DFT results

When a complex of Y at the Zr position and Ta at the Zr position in monoclinic O₂Zr [P2₁/c] (charge -1, spin 1/2, about C1 symmetry, nucleus: Zr with 7 O at 2.05 to 2.28 Å, 3.43 Å from the atom with the most spin) is calculated with PBEsol on HSE06 geometries (remark: hardly checked against measurements for such a metal; the isotropic part is numerically unsure by about 3 MHz; the isotropic part lacks core polarization), the isotropic ⁹¹Zr hyperfine coupling a is -13.8 MHz.